1. Ru2Al3 (I4/mmm): PBEsol on r2SCAN geometries formation energy -0.67 eV per atom